Computed values

At the r2SCAN meta-GGA level, Lu3Au3Sb4 in No. 220 (at T = 600 K) shows a third-order force as a percentage of the second-order force for classical thermal displacements of 28, a percent of heat-carrying phonon scattering due to four-phonon processes of 11 and a percentage of κ_lat carried by phonon coherences of 25. According to r2SCAN meta-GGA, LaWN3 in R3c (at 300 K) has a third-order force as a percentage of the second-order force for classical thermal displacements of 13, a percent of heat-carrying phonon scattering due to four-phonon processes of 6 and a percentage of κ_lat carried by phonon coherences of 7. According to r²SCAN+rVV10, Rb3Ce2YTe6 in No. 12 (at T = 600 K) has a third-order force as a percentage of the second-order force for classical thermal displacements of 30, a percent of heat-carrying phonon scattering due to four-phonon processes of 17 and a percentage of κ_lat carried by phonon coherences of 18. At the r2SCAN meta-GGA level, NaBa3NbO6 in No. 167 (at T = 600 K) shows a third-order force as a percentage of the second-order force for classical thermal displacements of 25, a percent of heat-carrying phonon scattering due to four-phonon processes of 12 and a percentage of κ_lat carried by phonon coherences of 26. At the r2SCAN meta-GGA level, NaSr2IO6 in No. 14 (at T = 300 K) shows a third-order force as a percentage of the second-order force for classical thermal displacements of 14, a percent of heat-carrying phonon scattering due to four-phonon processes of 12 and a percentage of κ_lat carried by phonon coherences of 12. At the r²SCAN+U level, LiCrMo2O8 in No. 2 (at T = 300 K) shows a third-order force as a percentage of the second-order force for classical thermal displacements of 14, a percent of heat-carrying phonon scattering due to four-phonon processes of 18 and a percentage of κ_lat carried by phonon coherences of 28. At the r²SCAN+rVV10 level, Ba2TeF2 in I4/mmm (at 300 K) shows a third-order force as a percentage of the second-order force for classical thermal displacements of 21, a percent of heat-carrying phonon scattering due to four-phonon processes of 12 and a percentage of κ_lat carried by phonon coherences of 2. According to r2SCAN meta-GGA, TmPS in No. 62 (at T = 600 K) has a third-order force as a percentage of the second-order force for classical thermal displacements of 23, a percent of heat-carrying phonon scattering due to four-phonon processes of 10 and a percentage of κ_lat carried by phonon coherences of 7.